DFT results

1. CdPbO2 (#11): PBE+D3(BJ) electron effective mass 0.38 m_e
2. B1 magnesium sulphide: GGA-PBE electron effective mass 0.34 m_e
3. WMo3S8 (Pmm2): LDA (remark: doubtful) electron effective mass 0.73 m_e
4. HfTiO4 (Pmmm), +1.5% uniaxial strain along [010]: rSCAN (remark: doubtful) electron effective mass 1.05 m_e
5. zinc metastannate (ZnSnO3) (#161), +3% biaxial strain parallel to (0001): r²SCAN electron effective mass 0.20 m_e
6. scandium niobate (ScNbO4) (#115): GGA-PBEsol (remark: doubtful) electron effective mass 0.60 m_e
7. SrAl2SnO6 (P-3m1): LDA electron effective mass 0.36 m_e
8. tetragonal zinc difluoride: LDA electron effective mass 0.43 m_e